Simulation summary

When tetragonal SnInMgSb (P4mm) (constrained to the MgInSnBi lattice) is calculated with TM, the Fermi-surface average of v_F is 9.272 10⁵ m/s.
We ran GAM on cubic AuFe (Pm-3m) (remark: not the ground state; doubtful) and found that its Fermi-surface average of v_F is 2.512 10⁵ m/s.
We ran LDA on L12 Pd3V (uniaxial strain ∥ [001]: +1.5%) (remark: doubtful) and found that its Fermi-surface average of v_F is 2.015 10⁵ m/s.
When rhombohedral GaHf2C (R3m) is calculated with AM05, the Fermi-surface average of v_F is 5.850 10⁵ m/s.
When hexagonal PdTiGe (P-6m2) is calculated with r2SCAN (remark: doubtful), the Fermi-surface average of v_F is 3.326 10⁵ m/s.
We ran PBEsol on tetragonal PtRuW2 (P4/mmm) (constrained to the W2RuNi lattice) and found that its Fermi-surface average of v_F is 6.943 10⁵ m/s, its VRH shear modulus G is 230.3 GPa, its VRH-averaged elastic modulus E is 592.1 GPa, its elastic tensor component C11 is 630.9 GPa, its elastic tensor component C12 is 407.0 GPa and its elastic tensor component C13 is 334.6 GPa.
We ran TM on tetragonal ZnLa2Si (P4/mmm) and found that its Fermi-surface average of v_F is 3.333 10⁵ m/s.
When cubic Rh3Ti (Pm-3m) (biaxial ε_∥ = +1.2%, (110) plane) is calculated with MVS, the Fermi-surface average of v_F is 3.928 10⁵ m/s.
We ran TPSS on Cu2SnSb (P-6m2) (on the lattice of Ni2SnSb) (remark: doubtful) and found that its Fermi-surface average of v_F is 9.295 10⁵ m/s.
We ran r2SCAN on tetragonal Ni2TaZn (P4/mmm) (remark: doubtful) and found that its Fermi-surface average of v_F is 4.173 10⁵ m/s.
We ran r2SCAN on tetragonal Np (P4/nmm) (remark: doubtful) and found that its Fermi-surface average of v_F is 2.333 10⁵ m/s.
When NiAs-type ScTe is calculated with MS0 (remark: doubtful), the Fermi-surface average of v_F is 3.264 10⁵ m/s.